Task: estimate the B2GP-PLYP-D3(BJ)//ωB97X-D3(BJ) result for gaseous Sc(OMe)2⁻ (singlet, anion of: dimethoxoscandium).
Answer: triplet energy relative to the singlet (without ZPE) 0.77 eV

Task: estimate the r2SCAN-D4//ωB97X-D3(BJ) result for gaseous W(C6H6)(CO)2 (name: (benzene)dicarbonyltungsten).
Answer: triplet energy relative to the singlet (without ZPE) 0.20 eV

Q: What does B2GP-PLYP-D3(BJ)//ωB97X-D3(BJ) give for gaseous Ta(O)Me2⁻ (singlet, anion of: dimethyloxotantalum)?
A: The triplet energy relative to the singlet (without ZPE) is 0.56 eV.

Q: What does B2GP-PLYP-D3(BJ)//ωB97X-D3(BJ) give for gaseous Zn(NHtBu)⁺ (singlet, cation of: (tert-butylamido)zinc) (remark: the ion is at best metastable)?
A: The triplet energy relative to the singlet (without ZPE) is 0.29 eV.